Q: What does r2SCAN on r2SCAN+rVV10 geometries give for a freestanding ZrO₂ membrane with (001) faces and 6 cation layers, derived from the monoclinic P21/c polymorph (in-plane lattice relaxed, with areas as cut, bare) (remark: not checked against measurements; the film left that phase as it relaxed, and what it became depends on the search)?
A: The slab energy in excess of the bulk crystal divided by the total area of both surfaces is 1.115 J/m2, the ΔE vs. bulk monoclinic (P21/c) is 311.4 meV per cation and the absolute vacuum-level difference between the two surfaces is 0.00 eV.

Task: estimate the r2SCAN on r2SCAN+rVV10 geometries result for an isolated slab with 5 metal-atom layers built from bulk ferroelectric Pca21 HfO₂ in the (111) orientation (polar axis c, with 4 H2O taken up on each face per 45 Å² cell) (remark: not checked against measurements; includes the effect of the field from its faces' net charge).
Answer: surface excess energy per unit area relative to the parent crystal and gaseous H₂O at 0 K, averaged over both sides -0.195 J/m2 and relative energy ΔE taking the bulk m-phase (P21/c) and isolated H₂O at 0 K as zero 6.9 meV per cation

Task: estimate the r2SCAN+rVV10 result for an isolated slab with 10 metal-atom layers built from bulk ferroelectric Pca21 Hf₀.₅Zr₀.₅O₂ in the (011) orientation (polar axis c, Hf and Zr in alternate planes, bare) (remark: not checked against measurements; includes the effect of the field from its faces' net charge; it may have no barrier to the lower form; only metastable).
Answer: slab energy in excess of the bulk crystal divided by the total area of both surfaces 2.218 J/m2, ΔE vs. bulk monoclinic (P21/c) 557.5 meV per cation and E_rel with respect to the lowest minimum located for this film 110 meV per cation